PBEsol run on AuSbTe2 (space group Cmmm, #65) finished: elastic Debye temperature = 181.7 K
PBEsol run on 2H-Si finished: elastic Debye temperature = 619.0 K; vs experiment: Si (Fd-3m): Debye temperature = 630 K (approximate, rounded value)
PBEsol run on ZrNbMo2Si2 (space group Pmn21, #31) finished: elastic Debye temperature = 501.0 K
PBEsol run on Bi2S2Te (space group Immm, #71) finished: elastic Debye temperature = 146.8 K
PBEsol run on Zn3SeTe2 (space group I-4m2, #119) finished: elastic Debye temperature = 237.0 K
PBEsol run on TaAs (space group Cmcm, #63) finished: elastic Debye temperature = 360.4 K
PBEsol run on Cs3RbPd2H4 (space group Amm2, #38) finished: elastic Debye temperature = 118.7 K
SevenNet-0 (machine-learned potential) run on InB5P3As3 (space group Cm, #8) finished: elastic Debye temperature = 374.8 K
r2SCAN run on NaLi2LaBi2 (space group P-3m1) finished: elastic Debye temperature = 241.1 K
PBEsol run on TaCoRuAl5 (space group Pmm2, #25) finished: elastic Debye temperature = 364.6 K
r2SCAN run on Mg2Cd3SSe4 (space group Imm2, #44) finished: elastic Debye temperature = 214.1 K
r2SCAN run on ScHfAu4Si2 (space group Amm2) finished: elastic Debye temperature = 244.6 K